crystal; symmetry; functional; density of states within about 0.2 eV of the Fermi energy [states/eV per atom]
Mo3HfN4; I4/mmm; DFT-LDA; 0.659